Simulation summary

[HSE06 hybrid DFT] ordered Hf0.5Zr0.5O2 [Pc, no. 7], substitutional Sb impurity at the Hf site (Sb(Hf)), net spin 1 μB at charge 0 and 0 μB at charge -1 (remark: one charge is never the lowest (negative U)): offset ΔQ of the potential energy curve minima for charge states 0 and -1 = 2.13 amu^½ Å, largest atom displacement on changing charge state, 0/-1 = 0.19 Å
[HSE06 hybrid DFT] ZB indium monophosphide, In on the P site (In(P)), net spin 2 μB at charge +2 and 3 μB at charge +1 (remark: the spin is unsure): offset ΔQ of the potential energy curve minima for charge states +2 and +1 = 4.54 amu^½ Å, largest atom displacement on changing charge state, +2/+1 = 0.27 Å
[DD-r2SCAN] monoclinic HfO2 [P21/c], La on Hf's site next to Zr on Hf's site, net spin 2 μB at charge +1 and 1 μB at charge 0: offset ΔQ of the potential energy curve minima for charge states +1 and 0 = 2.62 amu^½ Å, largest atom displacement on changing charge state, +1/0 = 0.34 Å
[DD-r2SCAN] w-aluminium nitride, substitutional Na impurity at the Al site (Na(Al)), net spin 3 μB at charge +1 and 2 μB at charge 0 (remark: the spin is unsure): offset ΔQ of the potential energy curve minima for charge states +1 and 0 = 1.32 amu^½ Å, largest atom displacement on changing charge state, +1/0 = 0.12 Å
[DD-r2SCAN] m-zirconium(IV) oxide, substitutional Ni impurity at the Zr site (Ni(Zr)), net spin 2 μB at charge +2 and 1 μB at charge +1, in a metastable form at charge +2 (remark: the same atoms are lower as another defect): offset ΔQ of the potential energy curve minima for charge states +2 and +1 = 2.65 amu^½ Å, largest atom displacement on changing charge state, +2/+1 = 0.17 Å
[HSE06 hybrid DFT] beta-gallium sesquioxide [C2/m, no. 12], substitutional Zr impurity at the Ga site complexed with the Ga vacancy (Zr(Ga)–V(Ga)), on the Ga site with 4 O neighbours at a mean 1.84 Å and the Ga site with 4 O neighbours at a mean 1.84 Å, net spin 1 μB at charge -1 and 0 μB at charge -2, in a metastable form at charge -1 (remark: it has rearranged away from the named sites; one charge is never the lowest (negative U)): offset ΔQ of the potential energy curve minima for charge states -1 and -2 = 2.64 amu^½ Å, largest atom displacement on changing charge state, -1/-2 = 0.14 Å
[r2SCAN meta-GGA] cubic yttrium sesquioxide, substitutional Ni impurity at the Y site (Ni(Y)), on the Y site with 6 O neighbours at a mean 2.28 Å, net spin 0 μB at charge +1 and 1 μB at charge 0: offset ΔQ of the potential energy curve minima for charge states +1 and 0 = 2.47 amu^½ Å, largest atom displacement on changing charge state, +1/0 = 0.33 Å
[r2SCAN meta-GGA] alpha-aluminum(III) oxide, Pt interstitial (Pt(i)), net spin 0 μB at charge 0 and 1 μB at charge -1, in a metastable form at charge 0 (remark: one charge is never the lowest (negative U)): offset ΔQ of the potential energy curve minima for charge states 0 and -1 = 7.77 amu^½ Å, largest atom displacement on changing charge state, 0/-1 = 0.61 Å
[r2SCAN meta-GGA] 4H-carborundum, substitutional P impurity at the C site complexed with the C vacancy (P(C)–V(C)), on the hexagonal site of C and the quasi-cubic site of C, net spin 1 μB at charge +2 and 0 μB at charge +1, in a metastable form at charge +2: offset ΔQ of the potential energy curve minima for charge states +2 and +1 = 1.64 amu^½ Å, largest atom displacement on changing charge state, +2/+1 = 0.17 Å
[HISS] carbon (C) [Fd-3m, no. 227], substitutional Ir impurity (Ir(C)), net spin 1 μB at charge 0 and 0 μB at charge -1: offset ΔQ of the potential energy curve minima for charge states 0 and -1 = 1.74 amu^½ Å, largest atom displacement on changing charge state, 0/-1 = 0.12 Å
[HSE06 hybrid DFT] interstitial carbon near the 4H-SiC(1-100)/SiO2 interface, 5.1 Å into the amorphous SiO2 from interface 2, bonded to 1 O + 1 Si at charge +2, bonded to 1 O + 2 Si at charge -2 (remark: one site in one model; includes a wider rearrangement of the stack; the defect moves or rebonds away from this site; not converged with the cell's size; this method missed its lab check; includes rebonding): total mass-weighted displacement, +2/0 = 28.2 amu^½ Å
[HSE06 hybrid DFT] Si on Hf's site near the interface of monoclinic HfO2(001) on amorphous SiO2, 3.9 Å into the monoclinic HfO2 from interface 1, at a site bonded to 7 O (remark: one site in one model; this method missed its lab check; includes rebonding): total mass-weighted displacement, 0/-2 = 12.3 amu^½ Å
[HISS] elemental silicon-I, substitutional Pt impurity complexed with the C interstitial (Pt(Si)–C(i)), net spin 0 μB at charge 0 and 1 μB at charge -1, in a metastable form at charge 0 (remark: the same atoms are lower as another defect): offset ΔQ of the potential energy curve minima for charge states 0 and -1 = 3.82 amu^½ Å, largest atom displacement on changing charge state, 0/-1 = 0.25 Å
[DD-r2SCAN] alpha-quartz silicon(IV) oxide [P3221, no. 154], substitutional C impurity at the Si site complexed with a substitutional Ge impurity at the Si site (C(Si)–Ge(Si)), net spin 1 μB at charge -1 and 0 μB at charge -2 (remark: one charge is never the lowest (negative U); the same atoms are lower as another defect): offset ΔQ of the potential energy curve minima for charge states -1 and -2 = 5.12 amu^½ Å, largest atom displacement on changing charge state, -1/-2 = 0.53 Å
[HSE06 hybrid DFT] interstitial H near the interface of HfO2 on Ge(001), 0.1 Å into the Ge from interface 2, the lower (001) face of Ge against HfO2, bonded to 1 O at charge +1, bonded to 1 O at charge -1 (remark: one site in one model; one charge is only metastable; includes a wider rearrangement of the stack; the H stays a proton, with its electrons on the stack's own atoms; its depth differs with its charge; this method missed its lab check; includes rebonding): total mass-weighted displacement, +1/0 = 32.2 amu^½ Å
[r2SCAN meta-GGA] β-trisilicon tetranitride [P63/m, no. 176], substitutional C impurity at the Si site complexed with a substitutional Ge impurity at the Si site (C(Si)–Ge(Si)), net spin 1 μB at charge +1 and 0 μB at charge 0, in a metastable form at charge 0: offset ΔQ of the potential energy curve minima for charge states +1 and 0 = 3.89 amu^½ Å, largest atom displacement on changing charge state, +1/0 = 0.67 Å